Q: What does r2SCAN meta-GGA give for amorphous W64B20N16 (without spin, neighbours within 0.45 Å of the summed covalent radii) (remark: a learned potential made the glass)?
A: The mean number of N neighbours of W is 1.29 and the mean number of W neighbours of W is 10.75.